Calculated properties

With vdW-DF2, we obtain for a neutral missing Rh atom in Rh4SrP3 [P4/mmm, no. 123] (32-atom cell) an average DOS within approximately ±0.4 eV of the Fermi level of 0.441 states/eV per atom.
Calculations on GaNiV [I4mm, no. 107] with PBEsol+DMFT yield a largest long-lived d-shell local moment in the paramagnetic state of 0.313 μ_B and a max. d-shell μ_inst of 1.921 μ_B.
Calculations on Fe5O8 (100) [C2/m, no. 12] (9.5 Å film) with HSE06 (remark: doubtful: this k-mesh is coarse for a metal) yield a conduction band minimum below the vacuum level of 3.99 eV.
Calculations on Ge incorporated on the Si sublattice in Ni2LiSi [Fm-3m, no. 225] (1 in 8) with PET-OMAD-S (machine-learned potential) yield a substitution energy of 0.60 eV.
Calculations on Li2BeGeSe4 [I-4] with r2SCAN yield a K_0 of 42 GPa.
Calculations on the (010) surface of La2FeCoCGe2 [Cm] (4.0 Å film) with TM yield a calculated energy band gap of 0.00 eV.
With PBEsol, we obtain for LuYLa2O6 [P2_1/c, no. 14] an isotropic shear modulus μ (Hill approximation) of 67.42 GPa, a Hill Young's modulus E_H of 175.8 GPa and a Hill-averaged Poisson ratio of 0.304.
With r2SCAN, we obtain for Ba5SeS3Te [Cm, no. 8] (remark: doubtful) a CBM effective mass of 0.43 m_0.
Calculations on AlY8 (110) [I4/mmm, no. 139] (14.8 Å film) with PBEsol yield an average DOS within approximately ±0.2 eV of the Fermi level of 1.660 states/eV per atom.
Calculations on Cu3Y3CdMg2 [Amm2, no. 38] with LAK (remark: doubtful: it includes the strain energy of another functional's geometry) yield a ΔE_mix vs. P-62m MgYCu and P-62m CdYCu of -4.054 meV atom⁻¹.
Calculations on InPt2Sc2 (101) [P4/mbm, no. 127] (12.1 Å film) with HSE06 (remark: doubtful) yield an average DOS within approximately ±0.2 eV of the Fermi level of 0.470 states/eV per atom.
Calculations on GaY3Se2 (010) [Immm, no. 71] (5.7 Å film) with r²SCAN+rVV10 (remark: doubtful) yield an electron work function of 3.32 eV.
With r2SCAN, we obtain for a (101) thin film of Au2SiTe4 (about 10 Å thick (on the ordered crystal's own axes), with S for the outermost Te) an average DOS within approximately ±0.2 eV of the Fermi level of 0.490 states/eV per atom.
With r2SCAN, we obtain for Ti incorporated on the Sc sublattice (next to 3 As, 3 Ga and 2 Sc) in Ga3Sc10As3 [P-62m, no. 189] (5% Ti) (remark: doubtful: the average over energy may be far from the value at the Fermi level itself, and can even change the other way) an average DOS within approximately ±0.4 eV of the Fermi level of 0.675 states/eV per atom.
Calculations on Ni2NbSi2 [I4/mmm, no. 139] with PBEsol yield a volume of 12.7 Å3/atom.
Calculations on Ge incorporated on the Pt sublattice (site 1 of 2) in D0c AlPt3 (4.17% Ge) with r2SCAN (remark: doubtful: the cell's symmetry or starting geometry may have kept it from a lower structure) yield an a-axis lattice constant of 5.527 Å, a lattice parameter c of 7.705 Å, a ⟨d⟩ from the doped site to its 12 NNs of 2.749 Å and a relative change in volume per atom of -0.286 %.